According to r2SCAN+rVV10, a vacuum-separated HfO2 (111) slab containing 5 cation layers and constructed from the monoclinic structure (space group P21/c) (each surface carrying 3 added HCl per 49 Å²) (remark: not checked against measurements; sensitive to the arrangement of H) has a mean bond length of Cl bound to 1 cation (at the face with the higher vacuum level) of 2.53 Å, a mean Bader charge of Cl bound to 1 cation (at the face with the higher vacuum level) of -0.69 e, a mean M–(μ_2-Cl) bond distance on the face with the higher vacuum energy level of 2.57 Å, an average Bader charge of Cl bonded to 2 cations at the surface with the higher vacuum level of -0.65 e, a mean M–(μ_3-O) bond distance on the face with the higher vacuum energy level of 2.10 Å and an average Bader charge of O bonded to 3 cations at the surface with the higher vacuum level of -1.30 e.

According to r2SCAN+rVV10, a Pca2_1 Hf0.5Zr0.5O2 (011) slab in vacuum (8 cation layers) (c as the polar axis, Hf and Zr alternating plane by plane, 37 Å² slab cell carrying 1 added Cl⁻ on its positive face and the same number of added H⁺ on its negative face) (remark: not checked against measurements) has a mean bond length of Cl bound to 1 cation (at the polarization's positive face) of 2.36 Å, a mean Bader charge of Cl bound to 1 cation (at the polarization's positive face) of -0.64 e, a mean M–(μ_2-O) bond distance on the face with positive bound charge of 1.98 Å, a mean Bader charge qB of μ_2-O at the surface on the positive side of the polarization of -1.25 e, a mean M–(μ_3-O) bond distance on the face with positive bound charge of 2.10 Å and a mean Bader charge qB of μ_3-O at the surface on the positive side of the polarization of -1.29 e.

At the r2SCAN+rVV10 level, an unsupported (112) nanosheet comprising 8 cationic layers of t-ZrO2 (P42/nmc) (top and bottom surfaces each with 1 HCl added per 37 Å², Miller indices of the 3.6 × 3.6 × 5.2 Å cell) (remark: not checked against measurements; it may have no barrier to the lower form; sensitive to the arrangement of H; only metastable) shows a mean bond length of Cl bound to 1 cation (at the face with the higher vacuum level) of 2.41 Å, a mean Bader charge of Cl bound to 1 cation (at the face with the higher vacuum level) of -0.66 e, a mean M–(μ_3-O) bond distance on the face with the higher vacuum energy level of 2.10 Å, an average Bader charge of O bonded to 3 cations at the surface with the higher vacuum level of -1.30 e, a mean d(cation–OH) for OH bonded to 1 cation on the face with higher E_vac of 1.92 Å and an average net Bader charge of OH with 1 cation neighbor at the higher-vacuum-level surface of -0.62 e.